Simulation summary

Sr2Mn2SnO8 (C2/m) | hybrid DFT (HSE06) | minimum distance between any two atoms: 1.853 angstrom
In2B2PAs3 (Cm) | DFT (r2SCAN) | minimum distance between any two atoms: 2.064 angstrom
La3NiCu3 (C2/m) | DFT (r2SCAN) | minimum distance between any two atoms: 2.449 angstrom
NaBH4 (P42/nmc), (110) surface, 9.0 Å film | hybrid DFT (HSE06) | minimum distance between any two atoms: 1.220 angstrom
H2V2O5 (C2/m) | DFT (r2SCAN) | minimum distance between any two atoms: 1.003 angstrom
CaMnF6 (C2/m) | hybrid DFT (HSE06) | minimum distance between any two atoms: 1.798 angstrom
RuOsTe4 (P2/m) | DFT (r2SCAN) | minimum distance between any two atoms: 2.640 angstrom
Ti3GaAl2 (C2/m) | DFT (r2SCAN) | minimum distance between any two atoms: 2.791 angstrom